DFT results

α-quartz SiO2, point defect P_O, charge 0, spin 1/2, about C1 symmetry, nucleus: O with 2 Si at 1.61 Å, 3.08 Å from the atom with the most spin by r²SCAN on HSE06 geometries => oxygen-17 quadrupole coupling constant (QCC) -5.35 MHz, site spin magnetisation (Voronoi-cell integration) 0.027 electrons
a-In–Ga–Zn–O with cation ratio In:Ga:Zn = 1:3:2, O atom (of a hydroxyl; neighbours Ga at 1.91 Å (which has 5 O), Zn at 2.38 Å (5 O), In at 2.44 Å (4 O); H at 0.988 Å; 0.99 Å from the defect) at interstitial H (charge -1; as a hydroxyl; nearest metals Ga at 2.4 Å, Ga at 2.5 Å, Zn at 2.6 Å, Zn at 2.7 Å and In at 2.8 Å) by r²SCAN (remark: not checked against measurements; a learned potential made the glass; metals trap two of the electrons, and in HSE06 such forms are almost never as stable as charge +1; without the cell's charged background, about 0.2 eV higher per unit of positive charge; with the core hole its sign may differ) => initial-state O 1s core-level shift (CLS) from the mean O binding energy in the defect-free film -0.53 eV, defect-induced initial-state shift in the O 1s binding energy of the same atom -0.47 eV
amorphous InGaZnO4 with 6.9 OH per nm², reaction O-SiH2I* + H2O → O-SiH2(OH)* + HI (co-reactant's ligand exchange; following O-H* + SiH2I2 → O-SiH2I* + HI; the grafted Si is bonded to one O of the surface), 1.16 nm² cell by transition-state theory on HSE06-D3(BJ)//r²SCAN+rVV10 (remark: r2SCAN+rVV10 missed its lab check on barriers; a higher saddle may lie on the way; a lower path may exist; one patch of a glass that a learned potential made; the products lie above the transition state) => log10 of the rate coefficient in s⁻¹ for the barrier crossing out of an intermediate at 400 °C 6.6
a 3-layer stack of BN in Ab Bc Ab stacking, sites lettered from the bottom, anions in capitals by rev-vdW-DF2 with spin-orbit coupling (remark: not checked against measurements) => mean electrostatic potential at the atomic positions in layer 2 referenced to that in layer 1 (bottom layer counted first) 155.0 mV, mean electrostatic potential at the atomic positions in layer 3 referenced to that in layer 2 (bottom layer counted first) -155.0 mV
hydrogen-terminated silicon (110) with one Si-H bond per top-layer atom, etch step (*Si)(*SiH)2SiH + HF(g) → (*Si)(*SiH)2SiF + H2(g) (HF replacing H), lateral cell size: 1.25 nm² by transition-state theory on HSE06-D3(BJ)//r²SCAN+rVV10 with a ωB97M-V cluster correction (remark: r2SCAN+rVV10 missed its lab check on barriers) => log10 of the rate of passage through the TS in s⁻¹ per free site from the gas-phase reactant at 1 Torr and 25 °C -19.8, log10 of the rate of passage through the TS in s⁻¹ per free site from the gas-phase reactant at 1 Torr and 250 °C -9.9, log10 of the rate of passage through the TS in s⁻¹ per free site from the gas-phase reactant at 1 Torr and 600 °C -4.5
benzotriazole adsorbed on bare Ru(0001), coverage 0.99 per nm², intact by vdW-DF2 (remark: the same calculation in r2SCAN+rVV10 missed its lab check) => E_slab+ads − E_slab − E_ads,free -0.61 eV
elementary reaction Al(CH3)3* → Al(CH3)2* + CH3* on the Al-terminated (001) surface of θ-phase CuAl2 with chlorine preadsorbed at 5.5 atoms/nm², periodic surface cell of 1.46 square nanometres by RPBE//rev-vdW-DF2 (remark: the surface itself rearranges; the layer rearranges into a higher form than its reference, and a lower one may exist; it binds differently on the clean surface) => change in transition-state energy from the clean surface, with both energies relative to the gas 0.90 eV
unsupported 5-cation-layer HfO2 (111) slab cleaved from the monoclinic P21/c phase, clean film held at +1.5% biaxial lattice strain by one-shot HSE06 on r²SCAN+rVV10 orbitals and geometries (remark: not checked against measurements) => γ_surf (mean of both faces, relative to the equally strained crystal) 1.42 J/m^2, excess energy over the strain-free bulk monoclinic polymorph (P21/c) 453.1 meV per cation, E_bulk(parent crystal, same strain) − E_bulk(monoclinic P21/c, unstrained) 11.1 meV per cation
rutile TiO2 (P42/mnm), vacancy of O, charge +1, spin 1/2, about Cs symmetry, nucleus: Ti with 6 O at 1.99 to 2.05 Å, with the most spin by HSE (remark: not checked against measurements; the defect's images may have set the spin's place; its structure isn't quite that of the measured centre) => quadrupole coupling constant eQV_zz/h for titanium-47 35.1 MHz, electric field gradient asymmetry parameter 0.15
two-atom system of uncharged Mo and Pt in free space, lowest-energy electronic state found by scalar-relativistic r²SCAN => energy of the second-lowest electron configuration found relative to the lowest at r = 0.9 Å 0.30 eV, energy of the second-lowest electron configuration found relative to the lowest at r = 1 Å 0.46 eV, energy of the second-lowest electron configuration found relative to the lowest at r = 1.1 Å 0.18 eV, energy of the second-lowest electron configuration found relative to the lowest at r = 1.2 Å 0.16 eV, energy of the second-lowest electron configuration found relative to the lowest at r = 1.3 Å 0.13 eV, energy of the second-lowest electron configuration found relative to the lowest at r = 1.4 Å 0.20 eV
a-In–Ga–Zn–O with cation ratio In:Ga:Zn = 1:3:6, Zn atom (bonded to 5 O at 1.95 to 2.36 Å), non-defective cell, melt-quench realization 2 by r²SCAN (remark: such values missed their lab check; a learned potential made the glass) => ⁶⁷Zn quadrupole coupling constant (C_Q) 18.4 MHz, quadrupolar asymmetry parameter η_Q 0.84
an extra Pb atom in fluorosilicate glass (SiOF) with 7% F, mean over cells' lowest sites by HSE06 on r²SCAN geometries (remark: not checked against measurements; the glass is a bond-switching model) => (2+/+) thermodynamic transition level above the valence band edge 3.31 eV, (+/0) thermodynamic transition level above the valence band edge 5.22 eV
anatase TiO2 with 6 Sn for Ti in 8 formula units, one quasi-random cell, stress-free, space group C2/m, the ideal anatase cell's axes a ≤ b, single domain at 0 K and fixed strain by r²SCAN+rVV10 with PBEsol's Born charges and ε∞ (remark: this method missed its lab check) => large-signal permittivity along b over ±1 MV/cm 14.6, induced polarization ΔP along b at E = 1 MV/cm 1.20 μC/cm2, charged energy density for a b-axis field of 1 MV/cm 0.61 J/cm³
the second intermediate in the aqueous cleavage of the Si-Ge bond of SiHF2-GeH3 (a cluster model of SiGe) by F⁻, 3 further explicit waters, etchant at 1 mol/L, associative path; at this point: adduct by B3LYP-D4/C-PCM => length of the Si–Ge bond to the leaving group 2.464 Å, new-bond length d(Si–O) 2.066 Å, angle between the newly formed bond and the leaving-group bond 88 °
CF4 at the β-Si3N4(0001) surface with F and NH densities of 6.0 and 6.0 per nm², adsorbed without dissociation, 0.67/nm² by r²SCAN+rVV10 => surface deformation energy 0.00 eV, adsorbate distortion energy 0.00 eV, interaction term of the adsorption energy, with adsorbate and surface in their deformed geometries -0.28 eV, E_c^nl contribution to E_ads -0.18 eV, change in zero-point energy upon adsorption 0.01 eV, highest harmonic ν̃ of the adsorbate 1254 cm^-1
the second transition state in the aqueous cleavage of the Si-N bond of Si(NH2)2(OH)-NHSiH3 (a cluster model of silicon nitride) by acetic acid, 3 further explicit waters, etchant at 1 mol/L, associative path; at this point: H transfer by B3LYP-D4/C-PCM => length of the Si–N bond to the leaving group 1.732 Å, absolute value of the imaginary frequency 731 cm^-1
gas-phase reaction BiH2(tBu) → BiH + isobutane by CCSD(T)//PBE0-D3(BJ) (remark: not checked against measurements; spin-orbit coupling is treated only roughly) => molar enthalpy of reaction, Δ_rH_m, at 298 K -19.3 kJ/mol
unsupported 6-cation-layer Hf0.5Zr0.5O2 (100) slab cleaved from the monoclinic P21/c phase, alternating Hf/Zr layers, coverage of 2 NH3 per 27 Å² surface cell on each side by r²SCAN+rVV10 (remark: not checked against measurements) => cation sublattice layer spacing L1–L2 (L1 at the surface, both faces averaged) 2.217 Å, cation sublattice layer spacing L2–L3 (L1 at the surface, both faces averaged) 2.793 Å, cation sublattice layer spacing L3–L4 (L1 at the surface, both faces averaged) 2.242 Å
Mg dissolved interstitially in a-Si:H with 10% H, in charge state +1, E_F = (E_VBM + E_CBM)/2, averaged over the most favourable site per cell by r²SCAN (remark: not checked against measurements; a learned potential made the glass; charge or spin leaves the guest in some cells; the glass settled further in some cells) => heat of solution relative to bulk Mg 0.19 eV, solution energy relative to a free magnesium atom -1.52 eV
O vacancy plus added NH near the interface between amorphous Al2O3 and the amorphous InGaZnO4 beneath it, 0.4 angstroms inside the Al2O3 (amorphous) from interface 2 by HSE (remark: one site in one model; the passivant doesn't stay bonded at the defect) => M_tot (spin) for charge state +2 0.00 μ_B
bare Ta(110), ordered monolayer of the phosphonic acid C8H19O3P (R-PO(OH)2 → RPO3H* + ½ H2, R = octyl), 5.21 molecules per nm², 2 per cell by rev-vdW-DF2 (remark: not checked against measurements) => energy change per molecule on reaction of the gas with the uncoated surface (negative if energy is released) -3.43 eV, energy change per unit area on reaction of the gas with the uncoated surface (negative if energy is released) -17.9 eV/nm², substrate work function before coating 5.02 eV
reaction Mo((CH3)3CN)2Cl2(g) + 1/2 O2(g) → Mo(s) + 2 CH3C(CH3)NH(g) + 1/2 C2H4(g) + CO(g) + 2 HCl(g) by CCSD(T) with measured sublimation enthalpies => Δ_rH(298 K) 0.84 eV
adsorbate-free Co(0001), surface Co atom (bonded to 9 Co, and to C and W of the adsorbate; level with the adsorbate-free surface's top heavy atom; one of 2 alike) beside reacted W(CO)6 (split into C5O5W (on Co) and CO (on Co)), 1.19 nm⁻² coverage by PBEsol ΔSCF on r²SCAN+rVV10 geometries (remark: its lab check passed, but had no case like this; other products may be lower; about the mean of a spin-split line) => ΔE_B(Co 2p3/2) relative to the substrate line 0.01 eV
wurtzite AlN doped with Mg on 12.5% of cation sites and charge-compensated by vacancies on 4.17% of the N sites, relaxed lattice parameters and positions (zero stress), one Al42Mg6N46 SQS, no configurational averaging by r²SCAN+rVV10 => Q_Bader(Al), mean 2.49 e, Q_Bader(Mg), mean 1.66 e, Q_Bader(N), mean -2.49 e